According to r2SCAN, a substitutional titanium impurity at the hafnium site (TiHf) in C14 HfMn2 (P6_3/mmc) (1 out of 12) (remark: doubtful: the cells may be in different spin or electronic states, so their differences needn't come from the stated change) has a substitutional energy of -2.65 eV. According to PBEsol, a substitutional antimony impurity at the arsenic site (SbAs) in HfTiAsP (P-3m1) (1 out of 8) has a substitutional energy of 1.00 eV.